LaYBi in P4/nmm, (100) surface, 4.6 Å film by HSE06 => density of states within about 0.2 eV of the Fermi level 1.038 states/eV per atom